Simulation summary

HSE06 hybrid DFT gives a neutral In vacancy (site 1 of 2) in Pd3InAs (P1) (30-atom cell, from the pure elements) (remark: doubtful: it includes the strain energy of another functional's geometry) an E_f of 1.8 eV. PET-OMat-S (machine-learned potential) predicts that a neutral vacant nitrogen site (VN) (site 1 of 4) in ordered Sc0.875Al0.125N (No. 10) (32-atom host supercell, chemical potentials taken from the elemental phases) has an E_f of 3.7 eV. r2SCAN+rVV10 predicts that neutral hydrogen at an interstitial site (H_i) in La2ScPdO6 (No. 12) (30-atom host supercell, chemical potentials taken from the elemental phases) has an E_f of -0.3 eV. SevenNet-0 (machine-learned potential) gives a neutral boron interstitial (B_i) in InAl2B3N6 (No. 8) (36-atom host supercell, chemical potentials taken from the elemental phases) an E_f of -0.4 eV. GGA-PBEsol predicts that a neutral Ge vacancy (site 6 of 8) in SnGe8Si3 (Cm) (24-atom cell, from the pure elements) (remark: doubtful: it relaxed to a cell whose proportions differ from the given one's by over 8%) has an E_f of 2.2 eV. HSE06 hybrid DFT gives a neutral vacant silver site (VAg) in IrAgCu2Al4 (No. 156) (32-atom host supercell, chemical potentials taken from the elemental phases) (remark: doubtful: it includes the strain energy of another functional's geometry) an E_f of 0.1 eV. r2SCAN+D3(BJ)-ATM predicts that a neutral vacant magnesium site (VMg) in ordered Mg0.2Zn0.8 (No. 12) (30-atom simulation cell, Zn-rich chemical potentials) (remark: doubtful) has an E_f of 0.7 eV. PET-MAD-S 1.6 (machine-learned potential) predicts that a neutral S vacancy in La8AsSe4S3 (R-3m) (32-atom cell, from the pure elements) has an E_f of 5.3 eV. r2SCAN+rVV10 predicts that a neutral Co vacancy in CoAl3 (P-3m1) (36-atom cell, Al-rich) has an E_f of 0.8 eV. AM05 predicts that a neutral indium interstitial (In_i) in CoNi2InSb (No. 187) (30-atom host supercell, chemical potentials taken from the elemental phases) (remark: doubtful: it includes the strain energy of another functional's geometry) has an E_f of -0.2 eV. HSE06 hybrid DFT gives a neutral vacant fluorine site (VF) in Li2TiF6 (No. 162) (27-atom host supercell, chemical potentials taken from the elemental phases) (remark: doubtful: it includes the strain energy of another functional's geometry) an E_f of 5.0 eV. GGA-PBEsol gives a neutral vacant cesium site (VCs) in CsB3H3 (No. 225) (28-atom host supercell, chemical potentials taken from the elemental phases) an E_f of 4.3 eV.